DFT results

When ZrBi₂BaO₆ (space group R-3, no. 148) (P = 4.5 GPa) is calculated with PET-OMat-S (machine-learned potential), the cell volume per atom is 17 Å³ per atom.
When ordered Mg₀.₄Zn₀.₆S₀.₂Te₀.₈ (space group R3m, no. 160) is calculated with r²SCAN+SOC (remark: doubtful: it includes the strain energy of another functional's geometry), the E_f is -0.8 eV/atom.
We ran DFT-PBEsol on ordered In₀.₃₇₅Ga₀.₃₇₅Al₀.₂₅P (space group R3m, no. 160) and found that its lowest zone-center optical phonon frequency (negative if imaginary) is 32.10 cm-1, its mean κ_lat (T = 300 K) is 23.68 W m-1 K-1, its lattice thermal conductivity perpendicular to the c axis at 300 K is 28.07 W m-1 K-1, its c-axis lattice thermal conductivity at 300 K is 14.88 W m-1 K-1 and its average lattice thermal conductivity of the isotopically pure crystal at 300 K is 24.03 W m-1 K-1.
We ran PET-OMat-S (machine-learned potential) on YIr2B2C (space group I4/mmm) and found that its elastic constant C44 is 28.09 GPa, its Poisson's ratio νH in the Hill approximation is 0.377, its polycrystalline longitudinal sound velocity is 5.240 km s⁻¹, its aggregate shear-wave velocity VS is 2.332 km s⁻¹ and its elastic Debye temperature θD is 336.2 K.